According to r2SCAN+rVV10, Cr9Te (P4/mmm, #123) (remark: the magnetic order is undecided) has a maximum local magnetic moment of 3.29 Bohr magnetons, a magnetization of 0.32 T and a modulus of the electron spin polarization P(EF) of 14 %.
According to r2SCAN+rVV10, Sr2PtHg (Amm2) has a heat of formation of -0.70 eV per atom.